{"compound": "clean Si0.5Ge0.5(100) with the p(2×2) buckled-dimer reconstruction", "system": "one impact of a neutral 35 eV Ar atom, incident along the normal, aimed at a point 0.1 Å from the middle of the widest gap between the top atoms, on a line that passes 0.51 Å from Ge 2.9 Å below the top and 1.52 Å from Ge 4.3 Å below the top, slab at 0 K, at the moment of the greatest force on the projectile", "method": "DFT-r2SCAN", "remark": "not checked against measurements; one trajectory, not a mean", "E_pot − E_pot(slab at rest, projectile at ∞) [eV]": 21.07}
{"compound": "gaseous RuH2F", "system": "name: fluorodihydridoruthenium", "method": "binary-encounter-Bethe (BEB) theory on G0W0 levels//ωB97X-D3(BJ)", "remark": "not checked against measurements; a species has a lower, rearranged form", "electron-impact ionization rate constant (Maxwellian EEDF, Te = 2 eV) [m³/s]": 2.6e-16, "electron-impact ionization rate constant (Maxwellian EEDF, Te = 3 eV) [m³/s]": 2e-15, "electron-impact ionization rate constant (Maxwellian EEDF, Te = 5 eV) [m³/s]": 1.2e-14, "electron-impact ionization rate constant (Maxwellian EEDF, Te = 10 eV) [m³/s]": 6e-14}
{"compound": "amorphous La2Si2O7 network", "system": "reaction Si-O + HF → Si-F + H-O of one molecule with one Si-O bond, at one 1.64 Å bond picked for a low product, with the attacked Si bonded to 4 O, and the leaving O to 1 Si and 2 La at angles of 96° and 108° to the bond", "method": "PBE0-D3(BJ) on r2SCAN+rVV10 geometries", "remark": "the same calculation in r2SCAN+rVV10 missed its lab check on reaction energies; a learned potential made the glass; other bonds change too; the search is unsure in glasses with a metal", "reaction energy relative to the gas-phase molecule and the pristine glass (negative = exothermic) [eV]": -1.13}
{"compound": "Ru-Al compound Ru2Al3", "space_group": "No. 139", "system": "substitutional Mo on the Al site, the lowest of the inequivalent sites", "method": "DFT-r2SCAN", "Bader charge on Mo [e]": 0.83, "atomic magnetic moment of molybdenum [Bohr magnetons]": 0, "trace of the relaxation volume tensor [Å^3]": 2.9, "d_min(Mo-Ru) [Å]": 2.64, "d_min(Mo-Al) [Å]": 2.84}
{"compound": "Hf0.5Zr0.5O2:(Al,Cl) in the polar Pca2₁ phase, 6.25% cation-site Al and 3.12% anion-site Cl", "system": "stress-free, one quasi-random Hf15Zr15Al2O62Cl2 cell, single domain, axis 1 the long one and 3 along the polarization as counted from fluorite", "method": "r2SCAN+rVV10", "remark": "not checked against measurements; uncertain, as one strain is very soft", "d33 [pm/V]": -2.9, "d31 [pm/V]": -7.4, "d32 [pm/V]": -2.4, "d15 [pm/V]": -7.1, "d24 [pm/V]": 5.3}
{"compound": "amorphous Si4O5N2", "system": "reaction Si-N + H2 → Si-H + H-N of one molecule with one Si-N bond, at one 1.84 Å bond picked for a low transition state and for a low product, with the attacked Si bonded to 3 O and 1 N, and the leaving N to 3 Si at angles of 110° and 142° to the bond", "method": "PBE0-D3(BJ) on r2SCAN+rVV10 geometries", "remark": "barely checked against measurements; a learned potential made the glass; probably about 0.2 eV too low, to judge by coupled cluster on molecules", "transition-state energy relative to the gas-phase molecule and pristine glass [eV]": 1.16, "energy barrier relative to the most stable pre-reaction complex at the bond [eV]": 0.90}
{"compound": "CoCl2* → CoCl* + Cl* on Si-terminated CoSi2(111) with 9.0 Cl nm⁻² preadsorbed", "system": "1.12 nm² cell", "method": "RPBE//rev-vdW-DF2", "remark": "this method puts whole depositions too far uphill; the surface itself rearranges; the layer rearranges into a higher form than its reference, and a lower one may exist; an adsorbed state may be short-lived; may include a further rebuilding of the surface", "ΔrE for separately adsorbed species [eV]": 0.03}
{"compound": "Zn substituting for Cu at the Σ5 (310)[001] symmetric tilt grain boundary in θ-CuAl2", "system": "one solute atom per 0.91 nm²", "method": "RPBE", "remark": "not checked against measurements", "change in ideal work of separation per segregant atom, Rice-Wang thermodynamic model, segregant at its most favourable site on either fracture surface (negative if embrittling) [eV]": -0.60}
{"compound": "2H-MoS2", "system": "substitutional Ti on the Mo site complexed with substitutional O on the S site, 2H polytype, at the measured lattice, charge 0, Cs symmetry, local vibrational mode: the 2nd highest of 4", "method": "DFT-HSE06", "remark": "may lie within the host's longitudinal optical band", "harmonic vibrational frequency [1/cm]": 496}
{"compound": "CoAl", "space_group": "Pm-3m", "system": "randomly placed Al vacancies, 6.1 per 100 lattice sites, or 12% of the Al sites, begun with parallel moments", "method": "LDA on PBEsol geometries", "remark": "not fully relaxed", "average magnitude of the atomic magnetic moments [Bohr magnetons]": 0.02, "highest absolute value of the atom-resolved magnetic moments mi [Bohr magnetons]": 1.15}
{"compound": "rutile TiO2", "system": "substitutional Ga on the Ti site complexed with substitutional Ga on the Ti site, charge -1, spin 1/2, about C2 symmetry, nucleus: Ga with 6 O at 1.93 to 2.04 Å, part of the defect, 2.04 Å from the atom with the most spin, mean of 2 alike", "method": "DD-PBE0 on HSE06 geometries", "remark": "this charge is never the stable one; the isotropic part lacks core polarization", "Fermi contact term for ⁶⁹Ga [MHz]": -54.1, "anisotropic part (A∥ − a_iso)/2 of the ⁶⁹Ga hyperfine interaction [MHz]": -0.63}
{"compound": "SiH2CH3 on CH3-precovered (7.6 nm⁻²) Ni-terminated δ-Ni2Si(100), b<a<c", "system": "1.05 nm² cell", "method": "optB88-vdW//rev-vdW-DF2", "remark": "the same calculation in rev-vdW-DF2 missed its lab check on clean surfaces; the surface itself rearranges; the layer rearranges into a higher form than its reference, and a lower one may exist; the search may have missed a lower arrangement of the layer", "formation energy relative to CH4(g), SiH4(g) and H2(g) [eV]": 0.08, "change in adsorption energy relative to the clean surface (positive = weaker binding) [eV]": 1.61}